Calculated properties

orthorhombic Al1 H4 Li1 (Cmm2, No. 35), neutral hydrogen monovacancy (VH) (site 1 of 2), (110)-oriented, in-plane biaxial strain of +0.75%, supercell size 48 atoms by PBE -> total spin magnetic moment of the cell 1 μB, maximum local spin moment 0.118 μB
rock-salt NaBr (Fm-3m, No. 225), neutral bromine monovacancy (VBr), 32-atom simulation cell by PBEsol -> total spin magnetic moment of the cell 0.998 μB, maximum local spin moment 0.011 μB